Simulation summary

Q: What does PET-OMat-S (machine-learned potential) give for B2 SmTl(110) surface (11.0 Å film)?
A: The surface energy is 0.72 J/m².

Q: What does HISS give for Al4CaPt(110) surface [No. 63] (12.1 Å film) (remark: doubtful: it includes the strain energy of another functional's geometry)?
A: The surface energy is 1.36 J/m².